Simulation summary

At the PBE level, V3CdN [Pm-3m] shows a spin polarization near the Fermi level of 6.82 %, a max. atomic spin moment m_s of 0.389 Bohr magnetons, a direction-averaged ω_p of 3.157 eV and a direction-averaged resistivity scaling figure of merit (ρ_0λ) of 10.42 10⁻¹⁶ Ω m².